Computed values

When a C atom (in a molecule with no bond to the surface; bonded to H, O and C) of intact adsorbed benzaldehyde on Si(100)-(2×1):H,OH with one of each on every dimer and all OH along the same edge of the row (adsorption density 0.85 nm⁻²) is calculated with r²SCAN ΔSCF on r²SCAN+rVV10 geometries (remark: not checked against measurements; the surface is metastable, as it has a lower form; at best metastable, as a reacted form is lower), the initial-state part of the C 1s shift (relative to C bonded to H, O and C in gaseous benzaldehyde) is 1.08 eV.
When a C atom (in a molecule with no bond to the surface; bonded to 3 H and Si; one of 3 alike) of intact adsorbed trimethyl(pyrrolidino)silane on 1 ML H(fcc)/Ru(0001) (adsorption density 0.99 nm⁻²) is calculated with r²SCAN ΔSCF on r²SCAN+rVV10 geometries (remark: not checked against measurements), the initial-state part of the C 1s shift (relative to C bonded to 3 H and Si in gaseous SiMe3(NC4H8), after adding the adsorbate-free surface's work function) is 0.55 eV.
When a C atom (in C12H35HfN4; bonded to 3 H and N; one of 4 alike) of reacted Hf(NEtMe)4 (turned into C12H35HfN4 (with H3 from the slab, on O)) on TiN(111), with a full layer of O in the places of the next N, and H on one O in three (coverage 0.62 per nm²) is calculated with r²SCAN ΔSCF on r²SCAN+rVV10 geometries (remark: not checked against measurements; an idealized termination; other products may be lower), the initial-state part of the C 1s shift (relative to C bonded to 3 H and N in gaseous Hf(NEtMe)4, a mean over 4 such atoms, after adding the adsorbate-free surface's work function) is 1.25 eV.
We ran r²SCAN ΔSCF on r²SCAN+rVV10 geometries on a C atom (in C6H18SbSi2Zn; bonded to 3 H and Si; one of 6 alike) of the adsorbed product of the step O-ZnCl* + Sb(SiMe3)3 → O-Zn(Sb(SiMe3)2)* + SiMe3Cl (earlier: ZnCl2 binds at O-H and loses Cl as HCl) on α-cristobalite SiO2(101) surface with 4.9 single silanol groups per nm² (adsorption density 0.61 nm⁻²) (remark: not checked against measurements; the product may have lower forms) and found that its initial-state part of the C 1s shift (relative to C bonded to 3 H and Si in gaseous Sb(SiMe3)3) is 0.53 eV.
We ran r²SCAN ΔSCF on r²SCAN+rVV10 geometries on a C atom (in C3H9Si; bonded to 3 H and Si; one of 3 alike) of the adsorbed product of the step SiMe3(NMe2) → SiMe3* + NMe2* on W(110), with half a layer of O in threefold hollows (2×1) (coverage 0.88 per nm²) (remark: not checked against measurements; the product may have lower forms) and found that its initial-state C 1s CLS (ref.: C bonded to 3 H and Si in gas-phase DMATMS, work function Φ of the adsorbate-free surface added) is 1.35 eV.
We ran r²SCAN ΔSCF on r²SCAN+rVV10 geometries on a C atom (in C6H14NSi; bonded to H, N and 2 C; one of 2 alike) of reacted SiH3(NiPr2) (split into C6H14NSi (on Ta) and 3 × H (on Ta)) on bare Ta(110) (coverage 0.81 per nm²) (remark: not checked against measurements; other products may be lower) and found that its initial-state part of the C 1s shift (relative to C bonded to H, N and 2 C in gaseous SiH3(NiPr2), after adding the adsorbate-free surface's work function) is 0.69 eV.
We ran r²SCAN ΔSCF on r²SCAN+rVV10 geometries on a C atom (in C5H13AlO; bonded to 3 H and Al; one of 2 alike) of reacted AlMe2(OiPr) (inserted into a surface Ge-Si bond) on (100)-oriented Si0.5Ge0.5 in the 2×1 dimer reconstruction with one chemisorbed H at every dimer atom (adsorption density 0.82 nm⁻²) (remark: not checked against measurements; one random arrangement of the alloy; other products may be lower) and found that its initial-state part of the C 1s shift (relative to C bonded to 3 H and Al in gaseous AlMe2(OiPr)) is -0.03 eV.
When a C atom (in C5HF6O2; bonded to 3 F and C; C-F 1.32 to 1.41 Å, C-C 1.56 Å) of reacted hexafluoroacetylacetone (enol) (split into C5HF6O2 (on Hf and O) and H (on O)) on bare m-HfO2(001) surface (adsorption density 0.95 nm⁻²) is calculated with r²SCAN ΔSCF on r²SCAN+rVV10 geometries (remark: not checked against measurements; the surface is metastable, as it has a lower form; other products may be lower), the initial-state part of the C 1s shift (relative to C bonded to 3 F and C in gaseous Hhfac, 1.32, 1.34, 1.35 and 1.54 Å from its heavy neighbours) is -0.07 eV.
When a C atom (in C3H9Si; bonded to 3 H and Si; one of 3 alike) of the adsorbed product of the step O-H* + SiMe3(NMe2) → O-SiMe3* + HNMe2 on non-crystalline InGaZnO4 carrying 6.9 OH per nm² of surface (adsorption density 0.86 nm⁻²) is calculated with r²SCAN ΔSCF on r²SCAN+rVV10 geometries (remark: not checked against measurements; one small patch, and a learned potential made the glass; the surface is metastable, as it has a lower form; the product may have lower forms), the C 1s XPS binding energy shift due to initial-state effects, relative to C attached to 3 H and Si in N-(trimethylsilyl)dimethylamine (TMSDMA) vapor is 0.00 eV.
We ran r²SCAN ΔSCF on r²SCAN+rVV10 geometries on a C atom (bonded to N and 2 C; one of 2 alike) of intact adsorbed benzotriazole on clean (100) surface of germanium with p(2×2) ordering of buckled dimers (adsorption density 0.78 nm⁻²) (remark: not checked against measurements) and found that its initial-state part of the C 1s shift (relative to C bonded to N and 2 C in gaseous benzotriazole, a mean over 2 such atoms) is 1.61 eV.
We ran r²SCAN ΔSCF on r²SCAN+rVV10 geometries on a C atom (in C6H17N2OZr; bonded to 2 H, N and C; one of 2 alike) of the adsorbed product of the step O-Zr(NEtMe)3* + H2O → O-Zr(NEtMe)2(OH)* + HNEtMe (earlier: Zr(NEtMe)4 binds at O-H and loses NEtMe as HNEtMe) on hydroxylated hexagonal La2O3(0001) (10.0 OH/nm²) (adsorption density 0.83 nm⁻²) (remark: not checked against measurements; one of several forms of this termination; the surface is metastable, as it has a lower form; the product may have lower forms) and found that its initial-state part of the C 1s shift (relative to C bonded to 2 H, N and C in gaseous Zr(NEtMe)4) is -0.44 eV.